Calculated properties

vdW-DF2 gives CdHg3Se4 [Pmn21] (remark: doubtful: it includes the strain energy of another functional's geometry) a formation energy per atom of -0.23 eV per atom. PET-OMAD-S+D3(BJ) (machine-learned potential) predicts that rhombohedral ScSbSe3 [R3m, #160] has a formation energy per atom of -0.95 eV per atom. r2SCAN+D3(BJ) predicts that monoclinic Nb2PtS4Se2 [C2/m, #12] has a formation energy per atom of -0.98 eV per atom. DFT (LDA) gives Tl2Cu2SnSe4 [Fmm2] (remark: doubtful: it includes the strain energy of another functional's geometry) a formation energy per atom of -0.23 eV per atom. DFT (LDA) predicts that monoclinic GaIn2Te3 [C2/m, #12] (remark: doubtful: it includes the strain energy of another functional's geometry) has a formation energy per atom of -0.27 eV per atom. PET-OMAD-S (machine-learned potential) predicts that tetragonal InAu2Zr3 [P4/mmm, #123] has a formation energy per atom of -0.50 eV per atom. DFT-HSE06 predicts that tetragonal BiAg2BaAs [P4/nmm, #129] (remark: doubtful: it includes the strain energy of another functional's geometry) has a formation energy per atom of -0.54 eV per atom. PET-OMAD-S (machine-learned potential) gives orthorhombic Y2La4Sb3P [Amm2, #38] a formation energy per atom of -1.08 eV per atom. DFT-HSE06 gives tetragonal AlAuCa [P4/nmm, #129] (remark: doubtful: it includes the strain energy of another functional's geometry) a formation energy per atom of -0.65 eV per atom. DFT-HSE06 gives monoclinic TiP4 [C2/c, #15] a formation energy per atom of -0.46 eV per atom. DFT-r2SCAN gives monoclinic WNb2SiGe5 [C2, #5] a formation energy per atom of -0.19 eV per atom. When MoSrO4 (I41/a) is measured, the formation enthalpy is -370 kcal/mol, or -2.67 eV/atom (298 K). rSCAN predicts that tetragonal MoSrO4 [I41/amd, #141] (remark: doubtful: it includes the strain energy of another functional's geometry) has a formation energy per atom of -2.77 eV per atom. r2SCAN+D3(BJ)-ATM predicts that monoclinic WNbS2Te2 [Cm, #8] has a formation energy per atom of -0.71 eV per atom. DFT-r2SCAN gives trigonal AlGaSeS [P-3m1, #164] (remark: doubtful: it includes the strain energy of another functional's geometry) a formation energy per atom of -0.81 eV per atom. MS0 predicts that α-PtTi (remark: doubtful: it includes the strain energy of another functional's geometry) has a formation energy per atom of -1.08 eV per atom. DFT-r2SCAN predicts that orthorhombic Zn4Cu4Rh4Zr3Hf [I222, #23] has a formation energy per atom of -0.45 eV per atom.